CaNiPN [P4/nmm] was studied in vdW-DF-cx, where its theoretical band gap equals 0.00 eV.
Within r²SCAN0, BiSbGeO5 [Cm] (+2.4% uniaxial strain along [001], other dimensions held) is found to have a theoretical band gap of 4.64 eV.